Calculations on F_i in a-InGaZnO4 (quench rate 270 K/ps) (charge -1, as a fluoride ion, with F bonded to In at 2.15 Å, In at 2.16 Å, In at 2.55 Å) with r²SCAN (remark: a learned potential made the glass) yield a highest harmonic wavenumber of the defect with the host atoms frozen of 432 cm^-1 and a QTAIM charge of that F atom of -0.80 e.